{"compound": "silver(I) sulfide", "space_group": "P42_12", "method": "r²SCAN+D4", "computed energy band gap [eV]": 0.1, "expt.": "Ag2S (P21/c): band gap = 1.0 eV (300 K)"}
{"compound": "LiCrGeO4", "space_group": "P4122", "method": "r²SCAN+U", "maximum on-site magnetic moment [μB]": 2.43, "volume magnetization μ0M [T]": 0.00, "FM stabilisation energy against the most favourable competing order [meV per magnetic atom]": -16}
{"compound": "GdAl2Si2", "space_group": "P-3m1", "method": "DFT-PBE", "E_f [eV per atom]": -0.4}
{"compound": "ScTiSi2", "space_group": "P2_1/m", "method": "DFT-r2SCAN", "volume [Å3/atom]": 16}
{"compound": "Cs2CaPdF6", "space_group": "I4/mmm", "method": "DFT-r2SCAN", "E_f [eV per atom]": -2.9}
{"compound": "Li3SF", "space_group": "R-3c", "method": "DFT-HSE06", "computed energy band gap [eV]": 5.9}
{"compound": "RhTeCl", "space_group": "P2_1/m", "method": "r²SCAN+rVV10", "theoretical density [g/cm^3]": 6.33, "atomisation energy per atom [eV per atom]": 3.92}
{"compound": "Li3Mn2BeP3", "space_group": "Cm", "system": "transition: Curie", "method": "r²SCAN+rVV10 fit to orders", "Weiss temperature θ from a fit to spin-configuration energies [K]": -2767, "magnon bandwidth W from a fit to the energies of magnetic configurations [meV]": 266}